First-principles data

Calculations on CaPd3Bi3 (space group No. 12) with r2SCAN meta-GGA yield a partial DOS of Ca 3d states at EF per eV and Ca atom of 0.19, a partial DOS of Pd 4d states at EF per eV and Pd atom of 0.22, a partial DOS of Bi 6s states at EF per eV and Bi atom of 0.040 and a partial DOS of Bi 6p states at EF per eV and Bi atom of 0.44.
Calculations on cubic BaBiO3 (space group No. 225) with r2SCAN meta-GGA yield a reflection dip wavelength λ_dip of 560 nm and a R_min at the reflectivity dip of 6 %.